Q: What does HSE give for Mg2TaN3 in Cmc21, No. 36?
A: The calculated band gap E_g is 4.23 eV.